First-principles data

r²SCAN gives a neutral Si-on-S antisite (site 1 of 3) in Eu2SiS4 (P21/m) (28-atom cell) a net spin moment of the cell of 54 μB and a largest spin moment on one atom of 6.856 μB.
LDA predicts that a neutral H interstitial defect in K2IrF6 (potassium hexafluoroiridate(IV)) (P-3m1, no. 164) (supercell of 27 atoms) has a net spin moment of the cell of 2 μB and a largest spin moment on one atom of 0.552 μB.
PBEsol predicts that a neutral Cd vacancy (site 4 of 4) in Cd4ZnSe2Te3 (Imm2, no. 44) (supercell of 30 atoms) (remark: doubtful: the moment doesn't fit the electron count, so bands are partly filled on this k-mesh) has a net spin moment of the cell of 0.736 μB and a largest spin moment on one atom of 0.128 μB.
rMS-RPBEl gives a Mg-on-Li substitution (10-fold site) in Li4OBr2 (I4/mmm, no. 139) (1-in-36 replacement) a net spin moment of the cell of 1 μB and a largest spin moment on one atom of 0.103 μB.
LDA predicts that a neutral O interstitial defect in MnGa4Al (I4/mcm, no. 140) (supercell of 24 atoms) (remark: doubtful) has a net spin moment of the cell of 2.866 μB.
PBEsol gives P substituting for Sn (site 1 of 4) in SiSn (P3m1) (1 in 16) (remark: doubtful: the moment doesn't fit the electron count, so bands are partly filled on this k-mesh) a net spin moment of the cell of 0.767 μB and a largest spin moment on one atom of 0.062 μB.
r²SCAN+rVV10 predicts that a Ge-on-P substitution (site 1 of 4) in orthorhombic silicon diphosphide (Pnma, no. 62) (1-in-32 replacement) has a net spin moment of the cell of 1 μB and a largest spin moment on one atom of 0.245 μB.
TM gives H substituting for O in Zn2SiO4 (I-42d) (1 in 16) a net spin moment of the cell of 1 μB and a largest spin moment on one atom of 0.155 μB.
PBEsol predicts that a neutral Cr vacancy (site 1 of 2) in SrCaCr2O8 (I-4m2, no. 119) (supercell of 36 atoms) has a net spin moment of the cell of 6 μB and a largest spin moment on one atom of 1.352 μB.
r²SCAN predicts that a Ge-on-As substitution in MgSnPAs (I212121, no. 24) (1-in-8 replacement) has a net spin moment of the cell of 1 μB and a largest spin moment on one atom of 0.334 μB.
HSE06 predicts that a Ge-on-P substitution (site 2 of 5) in In5AlP5Sb (P3m1, no. 156) (1-in-15 replacement) (remark: doubtful) has a net spin moment of the cell of 0.000 μB and a largest spin moment on one atom of 0.000 μB.
LDA predicts that a Zn-on-Ag substitution in Na2AgCl3 (C2/m, no. 12) (1-in-5 replacement) (remark: doubtful: the run may have ended in a false, metastable or unconverged electronic or spin state) has a net spin moment of the cell of 0.000 μB and a largest spin moment on one atom of 0.000 μB.
optPBE-vdW gives a neutral In vacancy (next to 1 In and 3 Se) in InGaSe2 (P-6m2, no. 187) (supercell of 48 atoms) (remark: doubtful) a net spin moment of the cell of 0.334 μB and a largest spin moment on one atom of 0.019 μB.
vdW-DF-C09 gives a P-on-O substitution (2-fold site) in α-divanadium pentoxide (1-in-20 replacement) a net spin moment of the cell of 2.996 μB and a largest spin moment on one atom of 1.260 μB.
PBEsol predicts that a Zn-on-Al substitution (site 1 of 2) in YScAlN3 (P3m1, no. 156) (1-in-8 replacement) (remark: doubtful: the moment doesn't fit the electron count, so bands are partly filled on this k-mesh) has a net spin moment of the cell of 0.566 μB and a largest spin moment on one atom of 0.057 μB.
r²SCAN gives a Ba-on-Rb substitution in RbNaMg2P2 (P4mm, no. 99) (1-in-8 replacement) (remark: doubtful) a net spin moment of the cell of 0.500 μB and a largest spin moment on one atom of 0.056 μB.